Calculated properties

compound & system & method & remark & alloy formation energy referenced to the corresponding CrPS$_4$ and CrAsS$_4$ sheets [meV per atom] \\
\hline
Cr$_2$AsPS$_8$ & 2D form & LAK & doubtful: it includes the strain energy of another functional's geometry & 2.458 \\